Simulation summary

rock-salt silver(I) chloride, starting from the P21/m structure / SevenNet-l3i5 (machine-learned potential) / energy relative to the rocksalt structure 0.00 meV/atom
monoclinic Tl3AsSe2S in No. 8, -1.6% axial strain in the [001] direction / GGA-PBE / lowest optical phonon at the zone centre (negative if imaginary) 22.21 cm⁻¹
rhombohedral Ag2AuIrLu4 in No. 166 / vdW-DF-cx / density of states within about 0.2 eV of the Fermi level 0.569 states/eV per atom
rock-salt thallous bromide, lattice fixed to that of TlI / r2SCAN meta-GGA / mean electron effective mass 0.39 electron masses [expt.: unstrained TlBr (Pm-3m): electron mass = 0.52 m_e (polaron mass, cyclotron resonance)]